Computed values

Task: estimate the r²SCAN result for orthorhombic CsK2LiGe2Si2 (P212121, No. 19).
Answer: calculated density 2.81 g/cc, E_hull (compound itself excluded from the hull) 5 meV per atom and cohesive energy E_c 2.89 eV atom⁻¹

Task: estimate the r²SCAN result for Zr2Nb2Mn3 (P6/mmm).
Answer: calculated density 7.24 g/cc, E_hull (compound itself excluded from the hull) 27 meV per atom, cohesive energy E_c 4.93 eV atom⁻¹ and N(E_F) 0.63 per eV per atom

Task: estimate the r²SCAN result for Hf2TiN4 (Fd-3m).
Answer: calculated density 8.76 g/cc, E_hull (compound itself excluded from the hull) 107 meV per atom and cohesive energy E_c 6.93 eV atom⁻¹

Q: What does r²SCAN give for Mn2Ni2GaAs (P21/m)?
A: The calculated density is 7.54 g/cc, the E_hull (compound itself excluded from the hull) is 65 meV per atom, the cohesive energy E_c is 3.92 eV atom⁻¹ and the N(E_F) is 0.47 per eV per atom.

Q: What does r²SCAN give for cubic AcNiO3 (Pm-3m, No. 221)?
A: The calculated density is 9.40 g/cc, the E_hull (compound itself excluded from the hull) is -132 meV per atom, the cohesive energy E_c is 5.82 eV atom⁻¹ and the N(E_F) is 0.11 per eV per atom.

Task: estimate the r²SCAN result for LiSm2YTe5 (Fddd).
Answer: calculated density 5.68 g/cc and E_hull (compound itself excluded from the hull) 11 meV per atom

Task: estimate the r²SCAN result for monoclinic Co2Mo5N8 (P2/m, No. 10).
Answer: calculated density 7.73 g/cc, E_hull (compound itself excluded from the hull) 16 meV per atom, cohesive energy E_c 5.50 eV atom⁻¹ and N(E_F) 0.03 per eV per atom

Q: What does r²SCAN give for monoclinic Sr3SnOS4 (Cm, No. 8)?
A: The calculated density is 3.86 g/cc, the E_hull (compound itself excluded from the hull) is 95 meV per atom and the cohesive energy E_c is 4.54 eV atom⁻¹.